DFT results

rev-vdW-DF2 predicts that AsSeCl (P3m1) has an a-axis length of 3.727 Å, a c of 5.993 Å, a ρ of 4.362 g cm⁻³ and a nearest-neighbor distance averaged over all atoms of 2.650 Å. SevenNet-l3i5 (machine-learned potential) gives Cu$_{3}$SbS$_{4}$ (P$\bar{4}$3m) a polycrystalline longitudinal sound velocity of 4.434 km/s, a shear sound speed (polycrystalline) of 1.937 km/s and an elastic-constant Debye temperature T$_{D}$ of 240.4 K. DFT (PBEsol) predicts that Mg$_{2}$Zn$_{2}$SnPbO$_{8}$ (C2/m) (fixed Mg$_{2}$Zn$_{2}$SnGeO$_{8}$ cell) (remark: without LO-TO splitting) has a highest optical phonon frequency at Γ of 673 cm^-1. OFR2 gives ScTiPtGa (P4mm) a formation enthalpy of -0.76 eV/atom. SevenNet-l3i5 (machine-learned potential) predicts that Mn$_{4}$Al$_{4}$Si$_{3}$Ge (I4mm) has a Hill shear modulus of 29.12 GPa, a Young's modulus (Voigt–Reuss–Hill average) of 81.70 GPa, a highest Γ-point phonon frequency of the simulation cell of 384.0 cm^-1, an enthalpy of mixing ΔH$_{mix}$ from the P4/nmm end members MnAlGe and MnAlSi of 4.551 meV/atom, a Poisson's ratio ν$_{H}$ in the Hill approximation of 0.403 and a polycrystalline longitudinal sound velocity of 6.173 km/s. DFT (r2SCAN) predicts that CuInSTe (I2$_{1}$2$_{1}$2$_{1}$) has a volume of 25.5 Å^3/atom. DFT (PBEsol) gives Cu$_{3}$AsS$_{4}$ (P$\bar{4}$3m) ((111) in-plane biaxial strain of +3%) a lowest optical phonon frequency at Γ (imaginary shown as negative) of 78.40 cm^-1. hybrid DFT (HSE06) gives RbScCdF$_{6}$ (P312) (remark: without LO-TO splitting) a highest optical phonon frequency at Γ of 481 cm^-1. DFT (r2SCAN) predicts that MgGa$_{2}$Ge (P4/mmm) (remark: doubtful: it relaxed to a cell whose proportions differ from the given one's by over 8%) has a volume of 18.1 Å^3/atom. r²SCAN+rVV10 predicts that NbS$_{2}$ (niobium disulphide) (P6$_{3}$/mmc) has a near-Fermi-level density of states (DOS, window half-width ≈ 0.4 eV) of 0.582 states/eV per atom. hybrid DFT (HSE06) predicts that SrCaCu2As2 (P-3m1) (remark: doubtful) has a calculated band gap of 0.62 eV. MACE-MPA-0 (machine-learned potential) gives AlGa$_{3}$N$_{2}$As$_{2}$ (P3m1) (remark: without LO-TO splitting) a highest optical phonon frequency at Γ of 534 cm^-1. rVV10 gives HfSSe (P3m1) (at 0.5 GPa) a volume of 23.9 Å^3/atom. SCAN predicts that SrAl$_{2}$Ge$_{2}$O$_{8}$ (P$\bar{3}$) (remark: doubtful: it includes the strain energy of another functional's geometry) has a formation enthalpy of -2.71 eV/atom. hybrid DFT (HSE06) predicts that NaHgSbO$_{4}$ (I$\bar{4}$) (remark: doubtful: it relaxed to a cell whose proportions differ from the given one's by over 8%) has a calculated smallest valence-to-conduction band gap at the same k-point of 2.811 eV, a hole effective mass m$_{h}$* harmonically averaged over directions of 2.358 m_e, an elastic stiffness constant C$_{11}$ of 43.08 GPa, an elastic stiffness constant C$_{12}$ of 49.19 GPa, an elastic stiffness constant C$_{13}$ of 33.69 GPa and an elastic stiffness constant C$_{33}$ of 33.26 GPa. GFN1-xTB (tight binding) gives AlIn$_{3}$N$_{4}$ (P$\bar{4}$3m) (fixed ScIn$_{3}$N$_{4}$ cell) (remark: without LO-TO splitting) a highest optical phonon frequency at Γ of 697 cm^-1.